Simulation summary

According to TASK, a stack of SiO2 on Si(001) (model 4) (interface 1) (remark: one small model of the interface; the same calculation in HSE06 missed its lab check) has a VBM difference, Si minus amorphous SiO2 of 3.24 eV and an E_CBM(a-SiO2) − E_CBM(Si) of 4.25 eV.